Calculated properties

Within ωB97X-D3(BJ), gaseous SbCl3(SMe2) (name: trichloro(dimethyl sulfide)antimony) is found to have a θ_max(Cl–Sb–S) of 170 °.